Relaxed structures from a DFT study of an Al vacancy near the interface of pseudomorphic Al0.5Ga0.5N on GaN(0001)

They can include metastable forms and reference structures, such as a clean host or a free molecule. Learned potentials proposed many of the starting structures, and made any amorphous part.

A periodic cell (Al79Ga240N320, charge +2, net moment 1 μB), relaxed in HSE06:
639
Lattice="12.7344 11.0283 0 -12.7344 11.0283 0 0 0 25.6158" pbc="T T T"
N 4.761 4.644 0.616
N 6.333 7.359 0.606
N -0.008 1.842 0.725
N -4.784 4.599 0.682
N -1.599 4.601 0.729
N 1.575 4.601 0.683
N -6.377 7.356 0.679
N -3.191 7.361 0.728
N -0.018 7.363 0.694
N 3.166 7.373 0.719
N -11.15 10.114 0.723
N -7.969 10.114 0.673
N -4.783 10.12 0.724
N -1.606 10.119 0.686
N 1.576 10.128 0.743
N 4.762 10.125 0.702
N 7.95 10.116 0.734
N 11.129 10.11 0.679
N -9.56 12.875 0.667
N -6.378 12.883 0.709
N -3.196 12.878 0.678
N -0.01 12.879 0.728
N 3.172 12.875 0.687
N 6.362 12.874 0.73
N 9.539 12.868 0.682
N -4.789 15.638 0.666
N -1.604 15.633 0.721
N 1.579 15.629 0.681
N 4.77 15.63 0.726
N -3.203 18.388 0.721
N -0.017 18.383 0.678
N 3.176 18.386 0.723
Ga -3.197 3.68 1.341
Ga 3.176 3.689 1.301
Ga -4.79 6.437 1.339
Ga 1.565 6.433 1.342
Ga 4.759 6.447 1.33
Ga -9.552 9.199 1.347
Ga -6.381 9.194 1.333
Ga 6.348 9.192 1.335
Ga 11.131 11.949 1.341
Ga -11.143 11.957 1.345
Ga -7.974 11.95 1.326
Ga -4.784 11.961 1.345
Ga -1.609 11.954 1.342
Ga -6.392 14.727 1.31
Ga -3.2 14.709 1.338
Ga 3.17 14.715 1.343
Ga -4.808 17.469 1.321
Ga 1.578 17.466 1.337
Ga -0.011 20.221 1.338
Ga -0.007 3.68 1.354
Ga -1.602 6.441 1.359
Ga -3.191 9.201 1.353
Ga -0.023 9.198 1.352
Ga 3.168 9.213 1.367
Ga 9.551 9.202 1.363
Ga 1.583 11.968 1.365
Ga 4.761 11.967 1.356
Ga 7.956 11.964 1.364
Ga -0.005 14.718 1.354
Ga 6.366 14.72 1.356
Ga -1.597 17.469 1.354
Ga 4.773 17.472 1.35
N -3.192 3.678 3.298
N -0.005 3.681 3.304
N 3.182 3.687 3.266
N -4.784 6.437 3.296
N -1.598 6.439 3.309
N 1.583 6.44 3.295
N 4.768 6.443 3.279
N -9.556 9.197 3.299
N -6.377 9.195 3.292
N -3.19 9.198 3.305
N -0.011 9.197 3.305
N 3.176 9.199 3.31
N 6.356 9.19 3.287
N 9.543 9.196 3.306
N 11.133 11.949 3.297
N -11.146 11.955 3.298
N -7.968 11.953 3.284
N -4.784 11.958 3.297
N -1.603 11.955 3.298
N 1.585 11.958 3.313
N 4.766 11.954 3.306
N 7.952 11.952 3.31
N -6.383 14.72 3.269
N -3.199 14.713 3.291
N -0.009 14.714 3.305
N 3.174 14.71 3.299
N 6.362 14.71 3.307
N -4.795 17.472 3.275
N -1.603 17.47 3.302
N 1.58 17.467 3.294
N 4.77 17.468 3.303
N -0.01 20.223 3.294
Ga -0.006 1.841 3.933
Ga -4.78 4.602 3.94
Ga -1.599 4.599 3.937
Ga 1.59 4.599 3.928
Ga 4.765 4.603 3.925
Ga -6.373 7.359 3.936
Ga -3.193 7.358 3.936
Ga -0.009 7.358 3.942
Ga 3.174 7.357 3.934
Ga 6.355 7.357 3.937
Ga -11.148 10.115 3.93
Ga -7.965 10.117 3.931
Ga -4.786 10.117 3.93
Ga -1.602 10.117 3.942
Ga 1.58 10.117 3.944
Ga 4.769 10.116 3.942
Ga 7.949 10.112 3.938
Ga 11.138 10.115 3.941
Ga -9.554 12.877 3.923
Ga -6.379 12.878 3.918
Ga -3.194 12.874 3.935
Ga -0.012 12.874 3.939
Ga 3.176 12.876 3.947
Ga 6.36 12.874 3.944
Ga 9.546 12.872 3.942
Ga -4.792 15.631 3.923
Ga -1.604 15.629 3.936
Ga 1.584 15.631 3.939
Ga 4.768 15.63 3.937
Ga -3.198 18.383 3.933
Ga -0.007 18.387 3.937
Ga 3.176 18.386 3.932
N -0.006 1.84 5.889
N -4.779 4.598 5.895
N -1.597 4.598 5.893
N 1.59 4.599 5.886
N 4.77 4.602 5.881
N -6.372 7.356 5.892
N -3.189 7.356 5.893
N -0.003 7.355 5.896
N 3.18 7.355 5.89
N 6.36 7.356 5.89
N -11.148 10.113 5.887
N -7.964 10.115 5.887
N -4.781 10.115 5.888
N -1.597 10.114 5.896
N 1.587 10.113 5.898
N 4.772 10.111 5.896
N 7.951 10.11 5.894
N 11.136 10.111 5.895
N -9.555 12.874 5.881
N -6.373 12.876 5.879
N -3.19 12.872 5.891
N -0.006 12.87 5.895
N 3.179 12.87 5.9
N 6.362 12.869 5.899
N 9.546 12.868 5.897
N -4.785 15.63 5.881
N -1.6 15.628 5.891
N 1.586 15.627 5.894
N 4.77 15.626 5.893
N -3.194 18.382 5.889
N -0.007 18.384 5.892
N 3.178 18.384 5.889
Ga -3.188 3.68 6.529
Ga -0.003 3.679 6.524
Ga 3.18 3.68 6.523
Ga -4.78 6.437 6.527
Ga -1.597 6.436 6.528
Ga 1.588 6.435 6.527
Ga 4.769 6.436 6.53
Ga -9.555 9.194 6.522
Ga -6.372 9.195 6.523
Ga -3.19 9.194 6.527
Ga -0.006 9.194 6.53
Ga 3.179 9.192 6.532
Ga 6.362 9.192 6.533
Ga 9.544 9.192 6.53
Ga 7.954 11.949 6.532
Ga -11.146 11.951 6.521
Ga -7.964 11.953 6.517
Ga -4.783 11.952 6.52
Ga -1.598 11.952 6.528
Ga 1.586 11.951 6.532
Ga 4.771 11.95 6.533
Ga 11.139 11.95 6.528
Ga -6.374 14.709 6.523
Ga -3.193 14.709 6.523
Ga -0.006 14.708 6.528
Ga 3.179 14.709 6.53
Ga 6.363 14.709 6.53
Ga -4.783 17.464 6.527
Ga -1.599 17.465 6.527
Ga 1.587 17.465 6.526
Ga 4.77 17.465 6.525
Ga -0.003 20.222 6.525
N -3.185 3.677 8.486
N -0.001 3.678 8.483
N 3.184 3.679 8.481
N -4.777 6.434 8.484
N -1.593 6.434 8.487
N 1.592 6.435 8.485
N 4.774 6.435 8.49
N -9.553 9.191 8.481
N -6.369 9.191 8.479
N -3.186 9.191 8.486
N -0.002 9.191 8.486
N 3.183 9.189 8.493
N 6.364 9.189 8.491
N 9.546 9.19 8.491
N -11.144 11.949 8.48
N -7.961 11.949 8.475
N -4.779 11.949 8.48
N -1.594 11.948 8.485
N 1.589 11.947 8.49
N 4.773 11.945 8.491
N 7.956 11.945 8.492
N 11.141 11.948 8.484
N -6.371 14.708 8.485
N -3.189 14.707 8.482
N -0.003 14.705 8.486
N 3.182 14.705 8.486
N 6.365 14.705 8.489
N -4.78 17.463 8.486
N -1.597 17.463 8.487
N 1.589 17.462 8.482
N 4.773 17.462 8.485
N -0.002 20.22 8.482
Ga -0.002 1.839 9.116
Ga -4.776 4.597 9.117
Ga -1.594 4.595 9.119
Ga 1.591 4.596 9.114
Ga 4.771 4.596 9.122
Ga -6.368 7.354 9.114
Ga -3.186 7.352 9.119
Ga -0.001 7.353 9.117
Ga 3.181 7.35 9.126
Ga 6.365 7.353 9.125
Ga -11.144 10.11 9.114
Ga -7.96 10.111 9.11
Ga -4.779 10.109 9.115
Ga -1.593 10.11 9.117
Ga 1.588 10.109 9.122
Ga 4.775 10.109 9.125
Ga 7.954 10.108 9.126
Ga 11.143 10.111 9.114
Ga -9.551 12.867 9.11
Ga -6.371 12.865 9.112
Ga -3.186 12.867 9.112
Ga -0.004 12.866 9.12
Ga 3.182 12.868 9.119
Ga 6.364 12.867 9.121
Ga 9.551 12.868 9.117
Ga -4.778 15.625 9.118
Ga -1.596 15.623 9.116
Ga 1.591 15.625 9.116
Ga 4.773 15.625 9.119
Ga -3.189 18.379 9.123
Ga 0 18.382 9.113
Ga 3.181 18.381 9.115
N -0.002 1.836 11.078
N -4.772 4.595 11.075
N -1.592 4.593 11.081
N 1.594 4.595 11.073
N 4.773 4.596 11.088
N -3.183 7.348 11.08
N 3.186 7.346 11.092
N -6.363 7.351 11.072
N 0.005 7.351 11.076
N 6.369 7.351 11.09
N -11.144 10.106 11.075
N -7.956 10.108 11.068
N -4.776 10.104 11.076
N -1.587 10.107 11.076
N 1.59 10.104 11.084
N 4.781 10.106 11.089
N 7.953 10.104 11.093
N 11.145 10.11 11.073
N -9.548 12.866 11.069
N -6.369 12.862 11.073
N -3.18 12.864 11.07
N -0.001 12.861 11.081
N 3.186 12.865 11.079
N 6.365 12.864 11.084
N 9.554 12.867 11.076
N -4.773 15.626 11.082
N -1.593 15.619 11.077
N 1.595 15.622 11.074
N 4.774 15.62 11.08
N -3.189 18.375 11.089
N 0.003 18.38 11.072
N 3.182 18.377 11.076
Ga -3.184 3.676 11.715
Ga 0.003 3.676 11.705
Ga 3.178 3.67 11.711
Ga -4.776 6.431 11.715
Ga -1.588 6.433 11.707
Ga 1.588 6.427 11.716
Ga 4.78 6.432 11.721
Ga -9.547 9.19 11.699
Ga -6.368 9.187 11.711
Ga -3.181 9.188 11.704
Ga -0.001 9.185 11.72
Ga 3.183 9.189 11.708
Ga 6.365 9.183 11.732
Ga 9.557 9.191 11.7
Ga -11.14 11.946 11.699
Ga -7.961 11.942 11.708
Ga -4.772 11.943 11.699
Ga -1.592 11.941 11.713
Ga 1.594 11.945 11.707
Ga 4.774 11.947 11.717
Ga 11.143 11.946 11.713
Ga 7.962 11.951 11.703
Ga -6.365 14.698 11.698
Ga -3.182 14.697 11.709
Ga 0.005 14.702 11.702
Ga 3.183 14.702 11.714
Ga 6.37 14.707 11.704
Ga -4.78 17.459 11.727
Ga -1.585 17.458 11.698
Ga 1.593 17.459 11.711
Ga 4.779 17.462 11.701
Ga 0.001 20.216 11.71
N -3.208 3.658 13.685
N 0.035 3.692 13.663
N 3.152 3.652 13.681
N -4.799 6.413 13.684
N -1.553 6.448 13.665
N 1.565 6.41 13.687
N 4.816 6.449 13.698
N -9.516 9.203 13.655
N -6.393 9.168 13.68
N -3.146 9.201 13.661
N -0.022 9.165 13.693
N 3.215 9.203 13.668
N 6.34 9.161 13.727
N 9.589 9.207 13.661
N -7.987 11.923 13.676
N -1.615 11.921 13.684
N 4.749 11.927 13.691
N 11.116 11.929 13.684
N -11.111 11.96 13.655
N -4.739 11.957 13.655
N 1.627 11.957 13.667
N 7.994 11.967 13.663
N -6.333 14.711 13.655
N -3.205 14.677 13.679
N 0.036 14.716 13.66
N 3.158 14.684 13.684
N 6.402 14.72 13.662
N -4.807 17.443 13.719
N 1.567 17.44 13.681
N -1.553 17.472 13.657
N 4.811 17.476 13.658
N -0.026 20.197 13.681
Al -4.77 15.6 14.246
Ga 0.009 1.838 14.273
Al -4.771 4.594 14.263
Ga -1.584 4.595 14.279
Al 1.593 4.591 14.268
Ga 4.778 4.572 14.264
Al -6.362 7.348 14.261
Ga -3.175 7.348 14.278
Al 0.005 7.344 14.273
Al 6.368 7.343 14.306
Ga 3.177 7.351 14.274
Ga -11.134 10.106 14.27
Al -7.956 10.102 14.258
Ga -4.768 10.101 14.272
Al -1.587 10.1 14.264
Ga 1.596 10.105 14.286
Al 4.764 10.112 14.263
Ga 7.977 10.118 14.262
Al 11.153 10.11 14.258
Al -9.55 12.855 14.257
Ga -6.361 12.851 14.268
Al -3.178 12.852 14.256
Ga 0.006 12.861 14.275
Al 3.183 12.866 14.263
Ga 6.373 12.87 14.274
Al 9.558 12.869 14.261
Ga -1.582 15.616 14.269
Al 1.596 15.62 14.259
Ga 4.782 15.624 14.274
Ga -3.161 18.383 14.258
Al 0.01 18.377 14.256
Ga 3.193 18.379 14.271
N -4.793 15.573 16.146
N 0.035 1.853 16.235
N -4.801 4.573 16.162
N -1.554 4.609 16.241
N 1.566 4.579 16.171
N 4.804 4.578 16.22
N -6.391 7.327 16.159
N -0.015 7.324 16.179
N -3.142 7.36 16.241
N 3.207 7.362 16.239
N -11.109 10.118 16.23
N -7.985 10.081 16.156
N -4.737 10.113 16.232
N -1.612 10.078 16.164
N 4.729 10.096 16.171
N 8.006 10.136 16.234
N 11.118 10.089 16.159
N -9.58 12.831 16.152
N -3.206 12.829 16.155
N 3.152 12.848 16.164
N 9.528 12.85 16.162
N -6.331 12.864 16.225
N 0.037 12.873 16.238
N 6.4 12.881 16.24
N -1.555 15.631 16.233
N 1.565 15.601 16.158
N 4.809 15.637 16.235
N -3.126 18.397 16.227
N -0.02 18.358 16.156
N 3.221 18.392 16.232
N 6.342 7.323 16.302
N 1.633 10.114 16.255
Ga 6.363 9.267 16.744
Ga -4.695 17.398 16.733
Ga 3.168 3.643 16.806
Ga -3.184 3.676 16.802
Al 0.012 3.675 16.802
Ga -4.776 6.426 16.802
Al -1.575 6.431 16.809
Ga 1.59 6.421 16.835
Al 4.714 6.369 16.765
Al -9.539 9.188 16.793
Ga -6.37 9.178 16.799
Al -3.17 9.183 16.799
Ga -0.003 9.175 16.813
Al 3.186 9.174 16.823
Al 9.575 9.196 16.788
Al -11.133 11.94 16.793
Ga -7.964 11.929 16.799
Al -4.764 11.933 16.792
Ga -1.59 11.926 16.799
Al 1.602 11.943 16.801
Ga 11.144 11.944 16.799
Ga 4.763 11.961 16.801
Al 7.977 11.968 16.794
Al -6.359 14.679 16.788
Ga -3.171 14.668 16.792
Al 0.017 14.698 16.793
Ga 3.18 14.703 16.799
Al 6.379 14.712 16.796
Al -1.557 17.453 16.788
Ga 1.597 17.453 16.796
Al 4.789 17.463 16.795
Ga 0.002 20.21 16.796
N 3.146 3.637 18.748
N 0.044 3.694 18.699
N -1.528 6.45 18.708
N 4.805 6.402 18.68
Al 6.375 7.33 18.697
N -9.514 9.204 18.69
N -3.135 9.2 18.695
N 3.237 9.169 18.742
N 9.585 9.203 18.693
N -4.729 11.95 18.685
N -11.111 11.953 18.685
N 1.637 11.953 18.7
N 7.996 11.963 18.697
N -6.31 14.703 18.668
N 0.043 14.715 18.691
N 6.408 14.723 18.694
N -4.775 17.423 18.744
N -1.549 17.472 18.689
N 4.818 17.478 18.692
N -3.207 3.657 18.764
N -4.793 6.412 18.764
N 1.619 6.421 18.824
N -6.391 9.164 18.76
N -0.014 9.16 18.777
N 6.341 9.176 18.761
N -7.984 11.919 18.757
N -1.61 11.914 18.761
N 4.748 11.926 18.766
N 11.114 11.924 18.761
N -3.2 14.67 18.755
N 3.157 14.684 18.761
N 1.567 17.439 18.758
N -0.033 20.193 18.758
Ga 0.019 1.837 19.328
Al -4.772 4.593 19.33
Ga -1.571 4.596 19.336
Al 1.604 4.575 19.343
Al -6.363 7.345 19.329
Ga -3.159 7.35 19.333
Ga -11.129 10.107 19.328
Al -7.958 10.097 19.327
Ga -4.758 10.099 19.329
Al -1.587 10.092 19.334
Ga 1.605 10.103 19.34
Al 4.765 10.113 19.323
Ga 7.982 10.118 19.31
Al 11.148 10.107 19.326
Al -9.555 12.845 19.331
Al -3.181 12.839 19.318
Ga -6.349 12.851 19.33
Ga 0.013 12.861 19.327
Al 3.177 12.868 19.326
Ga 6.379 12.88 19.325
Al 9.557 12.867 19.325
Al -4.777 15.584 19.296
Ga -1.573 15.613 19.319
Al 1.592 15.619 19.326
Ga 4.788 15.631 19.329
Ga -3.152 18.382 19.299
Al 0.009 18.375 19.32
Ga 3.201 18.383 19.327
Ga 4.795 4.536 19.392
Al 0.026 7.341 19.355
Ga 3.276 7.318 19.411
N 4.809 4.371 21.245
N -4.803 4.575 21.224
N 1.561 4.559 21.234
N -6.393 7.324 21.223
N -7.991 10.072 21.219
N -1.61 10.073 21.229
N 4.723 10.132 21.222
N 11.092 10.079 21.221
N -9.612 12.784 21.215
N -3.205 12.816 21.215
N 9.522 12.848 21.219
N 3.136 12.862 21.222
N -4.8 15.567 21.195
N 1.553 15.607 21.22
N -0.029 18.359 21.215
N 0.025 1.843 21.291
N -1.552 4.608 21.298
N 0.025 7.32 21.252
N -3.13 7.36 21.295
N -11.124 10.105 21.29
N -4.729 10.1 21.291
N 1.634 10.123 21.306
N 7.974 10.118 21.285
N -6.301 12.824 21.287
N 0.031 12.882 21.291
N 6.4 12.891 21.293
N -1.563 15.636 21.288
N 4.807 15.641 21.292
N -3.152 18.392 21.276
N 3.218 18.393 21.29
N 3.37 7.359 21.521
Ga 3.194 3.628 21.824
Ga -7.969 11.932 21.842
Al -6.391 14.655 21.834
Ga -3.186 3.681 21.865
Al 0.007 3.664 21.867
Ga -4.775 6.43 21.862
Al -1.567 6.429 21.87
Ga 1.604 6.364 21.928
Al -9.545 9.189 21.859
Ga -6.374 9.178 21.859
Al -3.168 9.179 21.867
Ga -0.003 9.175 21.881
Al 9.558 9.195 21.873
Al 3.19 9.264 21.931
Al -11.147 11.926 21.862
Al -4.759 11.914 21.862
Ga -1.589 11.922 21.865
Ga 11.135 11.94 21.862
Al 1.59 11.961 21.87
Ga 4.745 12.024 21.873
Al 7.979 11.996 21.866
Ga -3.158 14.633 21.855
Al 0.012 14.704 21.862
Ga 3.169 14.72 21.865
Al 6.377 14.726 21.866
Ga -4.493 17.244 21.948
Al -1.536 17.452 21.859
Ga 1.594 17.458 21.861
Al 4.787 17.468 21.862
Ga -0.011 20.209 21.861
Ga 6.314 9.499 21.969
N 4.648 7.068 22.142
N 4.671 6.665 23.507
N -6.341 14.737 23.735
N -1.578 17.489 23.749
N -3.223 3.66 23.821
N 0.022 3.693 23.762
N 3.116 3.654 23.799
N -4.814 6.418 23.82
N -1.568 6.455 23.763
N -9.523 9.211 23.755
N -6.405 9.173 23.818
N -3.152 9.213 23.762
N -0.043 9.18 23.835
N 6.323 9.22 23.825
N 9.573 9.216 23.757
N 3.189 9.275 23.799
N -8 11.931 23.807
N -1.632 11.935 23.822
N 11.098 11.927 23.819
N -11.121 11.961 23.758
N -4.743 11.97 23.758
N 1.614 11.992 23.762
N 4.734 11.951 23.824
N 7.989 11.976 23.755
N -3.233 14.694 23.808
N 0.023 14.737 23.756
N 3.142 14.698 23.821
N 6.398 14.732 23.759
N 1.547 17.448 23.817
N -4.849 17.456 23.782
N 4.806 17.486 23.757
N -0.046 20.198 23.818
N 1.519 6.414 23.86
Ga 4.739 4.591 24.247
Al 6.327 7.395 24.331
Ga 0 1.839 24.392
Al -4.782 4.602 24.401
Ga -1.593 4.601 24.396
Al 1.568 4.583 24.409
Al -6.376 7.355 24.397
Ga -3.189 7.359 24.394
Al -0.039 7.359 24.418
Ga 3.078 7.426 24.413
Ga -11.141 10.111 24.39
Al -7.968 10.11 24.39
Ga -4.777 10.112 24.391
Al -1.61 10.114 24.407
Ga 7.99 10.146 24.423
Al 11.142 10.116 24.402
Ga 1.556 10.156 24.419
Al 4.731 10.155 24.447
Al -9.565 12.859 24.384
Ga -6.375 12.863 24.376
Al -3.197 12.863 24.401
Ga -0.01 12.886 24.397
Al 3.164 12.888 24.41
Ga 6.37 12.892 24.403
Al 9.549 12.876 24.404
Al -4.806 15.597 24.406
Ga -1.595 15.629 24.393
Al 1.579 15.632 24.401
Ga 4.776 15.638 24.394
Ga -3.169 18.409 24.411
Al -0.008 18.384 24.4
Ga 3.185 18.389 24.389
